{"formula": "ZnCoFe4O8", "sg": "R3m", "case": "element: Li", "xc": "r2SCAN+U", "average binding energy of interstitial Li [eV]": 1.83, "average Li intercalation voltage [V]": 1.83, "volumetric strain ΔV/V0 due to filling with Li [%]": 3.0, "energy above competing phases after full Li insertion [meV atom⁻¹]": 62}
{"formula": "ScVO3", "sg": "Ibca, No. 73", "case": "element: Li", "xc": "r2SCAN+U", "average binding energy of interstitial Li [eV]": 0.06, "average Li intercalation voltage [V]": 0.06, "volumetric strain ΔV/V0 due to filling with Li [%]": 1.6, "lithium uptake in atoms per formula unit": 0.12, "energy above competing phases after full Li insertion [meV atom⁻¹]": 51}